Simulation summary

Calculations on ordered Cd0.75Hg0.25S0.375Se0.625 in R3m with PBE (remark: doubtful) yield a density of states within about 0.4 eV of the Fermi energy of 0.214 states/eV per atom. With AM05, we obtain for ordered In0.75Ga0.25P in P-43m an isotropic shear modulus μ (Hill approximation) of 35.95 GPa, an aggregate Young's modulus Y (VRH) of 91.60 GPa, a c11 of 99.67 GPa, a c12 of 51.41 GPa and a c44 of 46.97 GPa. Calculations on Al4As3PO16 in I-4 (+3% uniaxial strain along [001]) with PBE yield a unit cell dimension a of 7.192 Å, a unit cell dimension c of 15.66 Å, a density ρ of 2.541 g/cm3, a mean distance to the closest neighbouring atom of 1.680 Å, a min. Al–1NN distance of 1.757 Å and a maximum first-shell bond length around aluminum of 1.767 Å. With PET-OMat-S (machine-learned potential), we obtain for InGa4Sb5 in Cm an atomic volume of 31.2 A^3/atom.